| Formula | Symmetry | Case | Functional | Remark | Result |
|---|---|---|---|---|---|
| Mn6PtNi | P4/mmm, tetragonal | - | DFT (PBE) | - | mean density of states in a window of roughly ±0.2 eV centred on E_F 1.243 states/eV per atom; spin polarization P close to the Fermi level 8.54 %; highest spin moment of any atom 1.419 Bohr magnetons |
| TaTi3Si4 | Pmmm, orthorhombic | under uniaxial strain of +1.6% in the [100] direction | SCAN | - | mean density of states in a window of roughly ±0.2 eV centred on E_F 0.540 states/eV per atom |
| PtTe | R-3m, rhombohedral | - | DFT (PBE) | - | mean density of states in a window of roughly ±0.2 eV centred on E_F 0.488 states/eV per atom; mean Fermi speed 7.606 10⁵ m/s |
| LaPbAlNbO6 | F-43m | +2% biaxial strain in the (111) plane | DFT (PBE) | - | mean density of states in a window of roughly ±0.2 eV centred on E_F 0.518 states/eV per atom; ΔE vs. the undeformed cell 6.087 meV per atom; avg. in-plane stress (+ = tension) 4.321 GPa |
| GdTiGe | I4/mmm | -2% biaxial strain in the (001) plane | DFT (PBEsol) | - | mean density of states in a window of roughly ±0.2 eV centred on E_F 0.987 states/eV per atom; spin polarization P close to the Fermi level -12.77 %; highest spin moment of any atom 7.029 Bohr magnetons; ΔE vs. the undeformed cell 9.244 meV per atom; avg. in-plane stress (+ = tension) -3.344 GPa |
| GeSi7 | R3, rhombohedral | -0.5% (0001) biaxial strain | rev-vdW-DF2 | doubtful | mean density of states in a window of roughly ±0.2 eV centred on E_F 0.107 states/eV per atom |
| B2 CaCd | - | in the CaIn lattice | DFT (PBE) | - | mean density of states in a window of roughly ±0.2 eV centred on E_F 0.688 states/eV per atom; mean Fermi speed 6.843 10⁵ m/s |
| LaTi2BiO6 | R32, rhombohedral | +1.6% equibiaxial strain in (0001), other strain components zero | DFT (PBEsol) | - | mean density of states in a window of roughly ±0.2 eV centred on E_F 0.396 states/eV per atom; ΔE vs. the undeformed cell 7.671 meV per atom; avg. in-plane stress (+ = tension) 6.697 GPa |
| AuScO2 | P4/mmm, tetragonal | in the AuAlO2 lattice | DFT (r2SCAN) | - | mean density of states in a window of roughly ±0.2 eV centred on E_F 0.493 states/eV per atom; mean Fermi speed 2.258 10⁵ m/s |
| PbCuTe2 | P4/mmm | - | DFT (PBEsol) | doubtful | mean density of states in a window of roughly ±0.2 eV centred on E_F 0.626 states/eV per atom; mean Fermi speed 5.301 10⁵ m/s |
| VSnSe4 | P2/m, monoclinic | in the VSnS4 lattice | r2SCAN+rVV10 | - | mean density of states in a window of roughly ±0.2 eV centred on E_F 0.450 states/eV per atom; spin polarization P close to the Fermi level 55.77 %; highest spin moment of any atom 1.383 Bohr magnetons |
| TaMoS2Se2 | P-6m2, hexagonal | +3% equibiaxial strain in (0001), other strain components zero | PBE+D3(BJ) | doubtful: the average over energy may be far from the value at the Fermi level itself, and can even change the other way | mean density of states in a window of roughly ±0.2 eV centred on E_F 0.433 states/eV per atom |
| NaLiTe2 | P63/mmc, hexagonal | -0.75% (0001) biaxial strain | DFT (PBE) | doubtful | mean density of states in a window of roughly ±0.2 eV centred on E_F 0.097 states/eV per atom |
| NiAs-type nickel(II) telluride | P63/mmc, hexagonal | - | vdW-DF-cx | - | mean density of states in a window of roughly ±0.2 eV centred on E_F 0.605 states/eV per atom; mean Fermi speed 4.909 10⁵ m/s |
| KScPb2O6 | Amm2, orthorhombic | at 4 GPa | DFT (PBEsol) | doubtful | mean density of states in a window of roughly ±0.2 eV centred on E_F 0.041 states/eV per atom |
| lithium indium oxide | P4/mmm, tetragonal | at 20 GPa | rev-vdW-DF2 | - | mean density of states in a window of roughly ±0.2 eV centred on E_F 0.051 states/eV per atom |
| MoPAs | Cmc21, orthorhombic | under uniaxial strain of +1.2% in the [100] direction | DFT-LDA | - | mean density of states in a window of roughly ±0.2 eV centred on E_F 0.192 states/eV per atom |
| Mn2CoPt | P4/mmm, tetragonal | in the Mn2CoNi lattice | DFT (PBEsol) | - | mean density of states in a window of roughly ±0.2 eV centred on E_F 0.794 states/eV per atom; mean Fermi speed 3.186 10⁵ m/s; spin polarization P close to the Fermi level 28.64 %; highest spin moment of any atom 3.166 Bohr magnetons |
| HfSiGe2 | P-4m2, tetragonal | - | DFT (PBE) | - | mean density of states in a window of roughly ±0.2 eV centred on E_F 0.443 states/eV per atom; mean Fermi speed 3.179 10⁵ m/s |
| Pt2SnTe6 | P-3m1, trigonal | - | DFT-LDA | - | mean density of states in a window of roughly ±0.2 eV centred on E_F 0.489 states/eV per atom |
| LiScFe2O4 | P4/mmm, tetragonal | at 8 GPa | DFT (r2SCAN) | - | mean density of states in a window of roughly ±0.2 eV centred on E_F 0.281 states/eV per atom; spin polarization P close to the Fermi level -53.80 %; highest spin moment of any atom 3.040 Bohr magnetons |
| FeCo2Pd | C2/m, monoclinic | - | DFT (r2SCAN) | - | mean density of states in a window of roughly ±0.2 eV centred on E_F 0.685 states/eV per atom; mean Fermi speed 4.143 10⁵ m/s; spin polarization P close to the Fermi level -61.65 %; highest spin moment of any atom 3.103 Bohr magnetons |
| LuCu2In | Fm-3m | on the lattice of LuAu2In | DFT (PBE) | - | mean density of states in a window of roughly ±0.2 eV centred on E_F 0.419 states/eV per atom; mean Fermi speed 7.217 10⁵ m/s |
| WMoGe2Si2 | Amm2, orthorhombic | +1% (001) biaxial strain | DFT (PBE) | doubtful | mean density of states in a window of roughly ±0.2 eV centred on E_F 0.147 states/eV per atom |